At the optB88-vdW//rev-vdW-DF2 level, the reaction CH3C(CH)N* → CH3CN* + CH* on Mo(110) (remark: not checked against measurements) shows an energy change of the surface reaction, each species adsorbed on its own of -0.59 eV.
At the r²SCAN+rVV10//rev-vdW-DF2 level, decomposition of surface-bound Ru(CH3C(O)CHC(CH2)O) to adsorbed Ru and adsorbed CH3C(O)CHC(CH2)O on ruthenium (10-11) (remark: this method puts whole depositions too far uphill) shows an energy change of the surface reaction, each species adsorbed on its own of -0.27 eV.
At the r²SCAN+rVV10 level, the reaction O-H* + Zr(NMe2)4 → O-Zr(NMe2)3* + HNMe2 (Zr(NMe2)4 = tetrakis(dimethylamido)zirconium) at a full inhibitor layer of acetic acid (bound by AcOH + OH* → C2H3O2* + H2O; 3.4 per nm²), less one molecule per cell, on amorphous SiO2 with 4.1 OH per nm² (1.45 nm² cell) (remark: not checked against measurements; one patch of a glass that a learned potential made; the slab has a lower form) shows a ΔE_rxn (separated reactants → adsorbed products) of -2.42 eV and a net reaction energy with reactants and products at infinite separation of -1.46 eV.